First-principles data

When Ti_{Zr}⁰ in ZrTiNO (R3m, No. 160) (28-atom cell, from the pure elements) is calculated with r2SCAN meta-GGA, the ΔEf is 0.0 eV.
We ran PET-OMat-S (machine-learned potential) on the (001) surface of pyrite-type PtP2 (Pa-3) (5.7 Å film) and found that its surface energy σ is 1.1 J/m2.
When a (010)-oriented surface of SnGeSb₂Te₅ (Cm, No. 8) (9.3 Å film) is calculated with PET-OMat-S (machine-learned potential), the surface energy σ is 0.1 J/m2.
We ran DFT (PBE) on Ge_{Si} in CaPd₂Si₂ (I4/mmm, No. 139) (1 in 10) and found that its density of states N(E) averaged over approximately EF ± 0.4 eV is 0.510 states/eV per atom.
When Al_{Mo}⁰ in MoAl₅ (P6₃22, No. 182) (48-atom cell, Mo-rich) is calculated with SCAN (remark: doubtful: it includes the strain energy of another functional's geometry), the ΔEf is 3.0 eV.
When a 2D sheet of Ge₂RhVTe₆ (R3, No. 146) (1 layer) is calculated with PBE+D3(BJ), the density of states N(E) averaged over approximately EF ± 0.2 eV is 0.552 states/eV per atom, the electron spin polarization in an energy window around EF is 86.00 % and the maximum local spin moment is 1.956 Bohr magnetons.
When a (001)-oriented surface of germanium (21.3 Å film, hydrogen-capped) is calculated with rSCAN, the ionization potential (IP) is 4.6 eV.
We ran LDA (VWN) on YSc₅N₆ (C2/m, No. 12) and found that its calculated HOMO-LUMO gap is 0.000 eV.
When the (11-20) surface of PtCuAl3 (P3m1) (8.4 Å film) is calculated with SevenNet-0 (machine-learned potential), the surface energy σ is 0.9 J/m2.
When a (112̄0)-oriented surface of Mg₂Zn₃S₅ (R3m, No. 160) (5.8 Å film) is calculated with WC, the electron affinity χ is 3.0 eV.
When a 2D sheet of P-gold(I) bromide (1 layer) is calculated with DFT-LDA (remark: doubtful), the electron effective mass m* is 3.41 m_0.
We ran DFT (PBEsol) on PdAuPb₈ (C222, No. 21) and found that its ρ_calc is 11.83 g/cm3, its mean nearest-neighbor separation is 2.887 Å, its lattice parameter along the a axis is 6.752 Å, its lattice parameter b is 12.11 Å, its lattice parameter c is 6.736 Å and its average distance from Au to its 8 nearest neighbors is 2.968 Å.
We ran DFT-LDA on the (110) surface of B2 FeRh (Pm-3m) (6.3 Å film) and found that its electron work function is 5.2 eV.
We ran PET-OMat-S (machine-learned potential) on Cu₆PtNi (P6̄m2, No. 187) and found that its cell volume per atom is 12 Å3/atom.
We ran rev-vdW-DF2 on a 2D sheet of SnCdSSe (R3m, No. 160) (1 layer) (remark: doubtful) and found that its ionization potential (IP) is 5.6 eV.
We ran DFT (PBE) on a (101̄0)-oriented surface of CdZnS₂ (P6₃mc, No. 186) (6.9 Å film) and found that its ionization potential (IP) is 5.8 eV.